Simulation summary

r2SCAN+rVV10 predicts that Cl3La6PtRu2 (C2/m, No. 12) has an imaginary part of the interband dielectric function at 3 eV of 13 and an imaginary part of the interband dielectric function at 5 eV of 8.2.